DFT results

Within DFT (r2SCAN), the B2 AlRu(110) surface (6.4 Å thick film) is found to have a mean density of states in a window of roughly ±0.2 eV centred on EF of 0.840 states/eV per atom.
Within DFT (LDA), the intermetallic MnFe3(11-20) surface (P-6m2) (7.3 Å thick film) (remark: doubtful) is found to have a mean density of states in a window of roughly ±0.2 eV centred on EF of 1.920 states/eV per atom.
ZrN (P63/mmc) was studied in DFT-PBEsol, where its mean density of states in a window of roughly ±0.2 eV centred on EF equals 0.262 states/eV per atom.
The (001) surface of tetragonal WSi2 (I4/mmm) (11.8 Å film) was studied in DFT (LDA), where its mean density of states in a window of roughly ±0.2 eV centred on EF equals 0.532 states/eV per atom.
Within DFT (r2SCAN), Ti2CN (R-3m) is found to have a mean density of states in a window of roughly ±0.2 eV centred on EF of 0.302 states/eV per atom.
A (100)-oriented surface of Hf4N3 (hafnium nitride) (I4/mmm) (9.1 Å thick film) was studied in DFT-PBEsol, where its mean density of states in a window of roughly ±0.2 eV centred on EF equals 0.586 states/eV per atom.
Within BLYP, the (100) surface of Ru5Si3 (Pbam) (10.4 Å film) is found to have a mean density of states in a window of roughly ±0.2 eV centred on EF of 0.862 states/eV per atom.
Within RPBE, intermetallic CoCu (P-6m2) is found to have a mean density of states in a window of roughly ±0.2 eV centred on EF of 0.950 states/eV per atom, an average vF of 3.322 10⁵ m/s, a spin polarisation in the vicinity of the Fermi level of -65.70 % and a maximum spin magnetic moment on a single atom of 1.651 Bohr magnetons.
HfN (hafnium nitride) (P6_3/mmc) was studied in PW91, where its mean density of states in a window of roughly ±0.2 eV centred on EF equals 0.251 states/eV per atom.
A (100)-oriented surface of LaPd2Sb2 (lanthanum palladium antimonide) (P4/nmm) (4.7 Å thick film) was studied in DFT-PBE (remark: doubtful: the average over energy may be far from the value at the Fermi level itself, and can even change the other way), where its mean density of states in a window of roughly ±0.2 eV centred on EF equals 0.534 states/eV per atom.
the intermetallic NaPd3(100) surface (I4/mmm) (3.9 Å thick film) was studied in DFT-PBE, where its mean density of states in a window of roughly ±0.2 eV centred on EF equals 1.030 states/eV per atom.
Within DFT-PBEsol, a (110)-oriented surface of ReTe2 (rhenium telluride) (Pa-3) (9.2 Å thick film) is found to have a mean density of states in a window of roughly ±0.2 eV centred on EF of 0.703 states/eV per atom.
The (11-20) surface of Li2Si (R-3m) (6.5 Å film) was studied in PBE+D3(BJ), where its mean density of states in a window of roughly ±0.2 eV centred on EF equals 0.239 states/eV per atom.
A (001)-oriented surface of WGe2 (tungsten germanide) (I4/mmm) (8.2 Å thick film) was studied in DFT (r2SCAN), where its mean density of states in a window of roughly ±0.2 eV centred on EF equals 0.580 states/eV per atom.
Within r2SCAN+SOC, an ultrathin sheet of TaMo3Se8 (tantalum molybdenum selenide) (Cm) (1 ML) is found to have a mean density of states in a window of roughly ±0.2 eV centred on EF of 0.337 states/eV per atom.
Within DFT-PBE, the C49 TiSi2(001) surface (5.3 Å thick film) is found to have a mean density of states in a window of roughly ±0.2 eV centred on EF of 0.524 states/eV per atom.
Within DFT-PBE, the (10-10) surface of Pd2Si (P-62m) (11.3 Å film) is found to have a mean density of states in a window of roughly ±0.2 eV centred on EF of 0.280 states/eV per atom.
Within DFT (r2SCAN), a (11-20)-oriented surface of AlB2 (aluminum boride) (P6/mmm) (10.5 Å thick film) is found to have a mean density of states in a window of roughly ±0.2 eV centred on EF of 0.157 states/eV per atom.
the CrB-type NiB(001) surface (8.9 Å thick film) was studied in DFT (LDA), where its mean density of states in a window of roughly ±0.2 eV centred on EF equals 0.281 states/eV per atom.
Within DFT-PBEsol, the hcp Pb(0001) surface (14.9 Å thick film) is found to have a mean density of states in a window of roughly ±0.2 eV centred on EF of 0.665 states/eV per atom.
Within DFT-PBE, MnCrGe2 (manganese chromium germanide) (Fm-3m) is found to have a mean density of states in a window of roughly ±0.2 eV centred on EF of 0.385 states/eV per atom, an average vF of 4.648 10⁵ m/s, a spin polarisation in the vicinity of the Fermi level of -40.14 % and a maximum spin magnetic moment on a single atom of 2.792 Bohr magnetons.
Within DFT-PBEsol, intermetallic MgZr (R-3m) is found to have a mean density of states in a window of roughly ±0.2 eV centred on EF of 0.572 states/eV per atom and an average vF of 4.313 10⁵ m/s.
TiMoS4 (titanium molybdenum sulfide) (Pm) was studied in DFT-PBEsol, where its mean density of states in a window of roughly ±0.2 eV centred on EF equals 0.582 states/eV per atom.
Within DFT-PBE, L12 PdCu3 (Pm-3m) is found to have a mean density of states in a window of roughly ±0.2 eV centred on EF of 0.378 states/eV per atom and an average vF of 6.232 10⁵ m/s.